r2SCAN+rVV10//rev-vdW-DF2 gives the (011) surface of NiSi in Pnma (outer planes as cut: Ni2/Ni2/Si2/Si2 at depths of 0.0/0.4/1.1/2.1 Å, axes: 5.2 × 3.4 × 5.6 Å) (remark: not checked against measurements) a surface energy (at mid-range chemical potentials) of 3.15 J/m2.
r2SCAN+rVV10 predicts that ZrO2 (polar orthorhombic, Pca2_1) co-doped with Al on 6.25% and Ce on 3.12% of cation sites, with charge-compensating vacancies on 1.56% of the O sublattice (cell and ions relaxed to zero stress, single Zr29Al2CeO63 SQS cell) has a mean Bader charge of Al of 2.60 e, a mean Bader charge of Zr of 2.69 e, a mean Bader charge of Ce of 2.37 e and a mean Bader charge of O of -1.36 e.
r2SCAN + T-matrix and Boltzmann transport gives Te on C's site in C in Fd-3m (charge -1, 1 unpaired electron, Te relaxed off the site, no free-carrier scattering, 1e20 defects/cm³) (remark: this method missed its lab check on dopants that give free carriers; leaves out scattering by the defect's spin or reorientation) a mean phonon-defect scattering rate (4 THz) of 12 ns⁻¹, a mean phonon-defect scattering rate (6 THz) of 350 ns⁻¹, a mean phonon-defect scattering rate (8 THz) of 610 ns⁻¹, a mean phonon-defect scattering rate (12 THz) of 170 ns⁻¹, a mean phonon-defect scattering rate (16 THz) of 210 ns⁻¹ and a mean phonon-defect scattering rate (24 THz) of 200 ns⁻¹.
HSE06 on r2SCAN geometries predicts that an O atom (bonded to 2 In and 1 Zn; 3.30 Å from the defect) at interstitial H (charge +1; as a hydroxyl; nearest metals Ga at 2.5 Å, In at 2.7 Å, In at 2.7 Å, In at 2.8 Å and Zn at 3.1 Å) in low-density a-InGaZnO4 model with ρ = 5.53 g·cm⁻³ (remark: such values missed their lab check; a learned potential made the glass) has a quadrupole coupling C_Q of ¹⁷O of 5.79 MHz.
LDA predicts that wz-AlN with a cation-site La concentration of 16.7% ((0001) film, equibiaxial strain 0%, one SQS realization (Al40La8N48), single polarization domain) (remark: not checked against measurements) has a piezoelectric constant e33 of 1.38 C/m², a piezoelectric constant e31 of -0.66 C/m², a piezoelectric constant e15 of -0.63 C/m² and a piezoelectric constant e31,f of a clamped film of -1.17 C/m².
ωB97M-V//ωB97X-D3(BJ) gives the dissociation of SiCl(NH3)⁺ into SiCl and NH3⁺ in the gas phase (remark: not checked against measurements) a dissociation energy at 0 K of 4.94 eV.
r2SCAN with semicore states gives an In atom (bonded to 6 O at 2.08 to 2.33 Å) in amorphous In-Zn oxide (In:Zn = 1:3) (defect-free, quenched sample 3) (remark: such values missed their lab check, which had only other elements; a learned potential made the glass) a quadrupole coupling C_Q of ¹¹⁵In of 203 MHz.
DLPNO-CCSD(T)/CBS//B3LYP-D4 plus ωB97M-V/SMD solvation with no outer waters and a literature proton hydration energy predicts that the aqueous ligand substitution [TaO(OH)3(H2O)2] + H⁺ + Cl⁻ → [TaCl(OH)4(H2O)] + H2O (remark: not checked against measurements, and ωB97M-V/SMD's mean absolute error on binding constants is 8.1 log units) has a log10 of the equilibrium constant at 25 °C of 6.0.
LAK on r2SCAN geometries predicts that a Zn atom (bonded to 4 O; 2.52 Å from the defect) at interstitial H (charge +1; as a hydroxyl; nearest metals Zn at 2.2 Å, Zn at 2.5 Å, In at 2.6 Å, In at 2.7 Å and Ga at 2.9 Å) in a-InGaZnO (In:Ga:Zn = 5:1:6) (remark: such values missed their lab check; a learned potential made the glass) has a quadrupole coupling C_Q of ⁶⁷Zn of 29.6 MHz.
r2SCAN-D4//ωB97X-D3(BJ) predicts that the gas-phase electron-impact dissociative ionization e + LaCl3(OH2) → LaCl2(OH2)⁺ + Cl + 2e (remark: not checked against measurements) has a thermochemical threshold energy at 0 K of 10.76 eV.
harmonic transition-state theory on r2SCAN+rVV10//rev-vdW-DF2 gives the conversion of adsorbed Ti(NH)Br to adsorbed Ti(HBr)N on the N/Ti-terminated TiN(100) surface (remark: the same calculation in rev-vdW-DF2 missed its lab check on barriers) a log10 of the forward rate constant in s⁻¹ (200 °C) of -21.8, a log10 of the forward rate constant in s⁻¹ (300 °C) of -15.7, a log10 of the forward rate constant in s⁻¹ (400 °C) of -11.4 and a log10 of the backward rate constant in s⁻¹ (300 °C) of 12.4.
ωB97M-V//ωB97X-D3(BJ) predicts that the gas-phase dissociation Zn(OSiMe3)2⁺ → Zn(OSiMe3)⁺ (rearranged) + OSiMe3 (remark: not checked against measurements) has a dissociation energy at 0 K of 1.46 eV.
r²SCAN predicts that an Au-for-Hf substitution in m-HfO2 (net spin moment: 0 μB for charge +1, 1 μB for charge 0, metastable defect configuration for charge 0) (remark: one charge is never the lowest (negative U); such barriers missed their lab check, and real ones can be far lower) has a Marcus capture barrier (electron capture at charge +1) of 1.33 eV.
r2SCAN ΔSCF on r2SCAN+rVV10 geometries gives a Cl atom (bonded to B, and to Mo of the surface; one of 3 alike) of intact adsorbed BCl3 on bare Mo(110) (coverage 0.89 per nm²) (remark: its lab check passed, but had no case like this; at best metastable, as a reacted form is lower) a core-level Cl 2p3/2 binding energy (from the Fermi level, calibrated to one measured line) of 199.74 eV.
r2SCAN+rVV10//rev-vdW-DF2 gives the reaction NH3* → NH2* + H* on Ru(0001) precovered with 1.9 chd per nm² (1.59 nm² cell, chd: 1,3-cyclohexadiene) (remark: the same calculation in rev-vdW-DF2 missed its lab check on clean surfaces' barriers) an activation barrier from the adsorbed reactant of 1.29 eV and a reverse activation barrier from the separately adsorbed products of 1.61 eV.
PBE0-D3(BJ)//ωB97X-D3(BJ) gives the electron-attachment-induced cleavage of vapor-phase GeH2I2 into neutral GeHI2 and the atomic hydrogen anion (remark: not checked against measurements) a thermochemical threshold energy at 0 K of 2.49 eV.
harmonic transition-state theory on RPBE//rev-vdW-DF2 predicts that the reaction Nb(N(CH3)2)5* → Nb(CH3NCH2)(N(CH3)2)4* + H* on Si-terminated NbSi2(10-12) (remark: the reactant is unbound in this method, so this means little) has a log10 of the forward rate constant in s⁻¹ (200 °C) of 7.7, a log10 of the forward rate constant in s⁻¹ (300 °C) of 7.9 and a log10 of the forward rate constant in s⁻¹ (400 °C) of 8.2.
r2SCAN on HSE06 geometries gives the complex formed by a Zn vacancy and a Cu-for-Zn substitution in ZnO (charge +1, spin 2, about C1 symmetry, nucleus: Zn with 4 O at 1.94 to 2.01 Å, 4.55 Å from the atom with the most spin) (remark: the ground state is unsure; sensitive to the k-mesh; the isotropic part lacks core polarization) an isotropic ⁶⁷Zn hyperfine coupling a of -5.43 MHz and an axial ⁶⁷Zn hyperfine coupling b (A∥ = a + 2b) of -0.62 MHz.
PBE0-D3(BJ)//ωB97X-D3(BJ) gives the gas-phase ion-pair formation e⁻ + Ta(vinyl)Cl4 → TaCl4⁻ + C2H3⁺ + e⁻ (remark: not checked against measurements; a ground state's spin is unsure) a thermochemical threshold energy at 0 K of 9.60 eV.
rev-vdW-DF2 gives CHNH(ads) → HCN(ads) + H(ads) on Al3Sc(111) with mixed Al/Sc termination (remark: this method missed its lab check) an activation barrier from the adsorbed reactant of 1.20 eV.
r2SCAN ΔSCF predicts that Mg on Ga's site next to interstitial F in wurtzite GaN in P63mc (charge -2, atom: Mg with 1 F at 1.88 Å and 4 N at 2.05 to 2.14 Å, part of the defect) (remark: such values missed their lab check, which had only other elements; the frozen core may make Mg's shifts 10 to 20% too large) has a core-level Mg 2p binding-energy shift (relative to Mg on Ga's site at charge -1) of -0.29 eV, an initial-state part of the Mg 2p shift (relative to Mg on Ga's site at charge -1) of -0.36 eV and a final-state (screening) part of the Mg 2p shift (relative to Mg on Ga's site at charge -1) of 0.07 eV.
r2SCAN with HSE06 band edges predicts that Ru in an interstitial position in 4H-SiC (remark: a lower state may be missing; a charge may not be stable) has a zero phonon line (hole capture at charge +1) of 2.19 eV, a relaxation energy (hole capture at charge +1) of 0.28 eV, a mean phonon energy (hole capture at charge +1) of 93 meV, a lower bound on the Huang Rhys factor (hole capture at charge +1) of 3.0, a classical barrier to nonradiative capture (hole capture at charge +1) of 3.33 eV and an emission width at 300 K (hole capture at charge +1) of 0.39 eV.
ωB97M-V/C-PCM//B3LYP-D4 predicts that the aqueous-phase scission of the Si-O linkage by HF in the Si(CH3)(OH)2-OH cluster representing a low-κ SiCOH dielectric (associative attack at 1 molar etchant, with 3 more water molecules included explicitly) (remark: this method missed its lab check) has a Gibbs energy of the reactant complex relative to the separated reactants (25 °C) of 17.8 kJ/mol, a Gibbs energy of the first transition state relative to the separated reactants (Si-F forms and H transfer, 25 °C) of 76.1 kJ/mol, a Gibbs energy of the first intermediate relative to the separated reactants (adduct, 25 °C) of 69.8 kJ/mol, a Gibbs energy of the second intermediate relative to the separated reactants (adduct, 25 °C) of 30.1 kJ/mol, a Gibbs energy of the third intermediate relative to the separated reactants (adduct, 25 °C) of 28.2 kJ/mol and a Gibbs energy of the product complex relative to the separated reactants (25 °C) of -8.6 kJ/mol.
ωB97M-V//ωB97X-D3(BJ) predicts that the gas-phase ion-pair formation e⁻ + SiF(OMe)3 → SiF(OMe)2⁺ + OCH3⁻ + e⁻ (remark: not checked against measurements) has a thermochemical threshold energy at 0 K of 10.65 eV.
r2SCAN+rVV10 gives one CO molecule in amorphous hydrogenated silicon carbonitride (a-SiCN:H) containing 39 at.% hydrogen (Si36N22C28H54 model) (single-cell bottleneck, center-to-nearest-atom distance 1.87 Å in the pristine glass, closest approach 2.17 Å between C and H) (remark: the glass is a bond-switching model; for the intact gas, which may also react with the glass; the gas only turns or shifts at the saddle) a length of the hop over the barrier of 0.5 Å, a largest net move of an atom of the glass in the hop over the barrier of 1.8 Å, a barrier of that single hop from its shallower side (at coarser settings) of 0.52 eV and a barrier of that single hop from its deeper side (at coarser settings) of 0.56 eV.
detailed balance with unit sticking on r2SCAN+rVV10//rev-vdW-DF2 predicts that Al(CH3CH(CH2)CH3)2F on Al-terminated Al3Ta(110) (remark: the same calculation in rev-vdW-DF2 missed its lab check on binding energies) has a log10 of the desorption rate constant in s⁻¹ (200 °C) of -3.3, a log10 of the desorption rate constant in s⁻¹ (300 °C) of 0.6 and a log10 of the desorption rate constant in s⁻¹ (400 °C) of 3.4.
ωB97M-V//r2SCAN+rVV10 predicts that the reaction O-H* + Ru(EtCp)(NC4H4) → O-Ru(NC4H4)* + EtCpH (Ru(EtCp)(NC4H4) = (ethylcyclopentadienyl)(pyrrolyl)ruthenium) on amorphous Al2O3 with 7.2 OH/nm² (lateral cell area: 1.11 nm²) (remark: not checked against measurements; one patch of a glass that a learned potential made; the slab has a lower form) has a reaction energy (from the separated reactants to the adsorbed products) of 0.31 eV, a reaction energy (from the separated reactants to the separated products) of 1.84 eV, a reaction energy (from the separated reactants to the separated products, with the surface annealed) of 1.48 eV and a desorption energy of the gaseous product of 1.52 eV.
r2SCAN-D4/SMD//B3LYP-D4 predicts that the aqueous cleavage of the Si-O bond of SiF3-OAs(OH)2 (a cluster model of arsenic-doped oxide) by water (associative route in pure H₂O, 3 explicit waters in addition to the reactants) (remark: this method missed its lab check) has a Gibbs energy barrier at 25 °C (largest rise from the reactants or any minimum reached first) of 22.1 kJ/mol and a log10 of the Eyring rate per bond in s⁻¹ (25 °C, in pure water) of 8.9.
RPBE on rescaled rev-vdW-DF2 geometries gives C diffusion into the Rh(110) surface (1.6 C atoms/nm², from the lowest-energy site within 2.15 Å below the surface to the lowest-energy site at a depth of 2.15–4.3 Å) an overall barrier (without zero-point energy) of 1.86 eV.
CCSD(T)//ωB97X-D3(BJ) gives gas-phase negative ion formation via e⁻ + TaF(NH2) → Ta(NH2)⁻ + F (remark: not checked against measurements; a ground state's spin is unsure) a thermochemical threshold energy at 0 K of 6.23 eV.
CCSD(T)//PBE0-D3(BJ) predicts that the gas-phase reaction [ZnH(OEt)]2 → 2 ZnH(OEt) (remark: not checked against measurements) has a dissociation enthalpy at 298 K of 184.1 kJ/mol.
binary-encounter-Bethe (BEB) theory on Hartree-Fock orbitals with an ωB97M-V threshold gives gaseous MoO2(OiPr) (name: isopropoxodioxomolybdenum) (remark: not checked against measurements; Hartree-Fock's electronic state may differ from DFT's) a peak total electron-impact ionization cross section of 15.1 Å² and an electron energy at the peak of the ionization cross section of 88 eV.